DFT results

Calculations on La on Hf's site in HfO2 [Pca21] with DD-RSH-CAM yield a Δr(La) from the lattice site, q = +1 of 0.18 Å.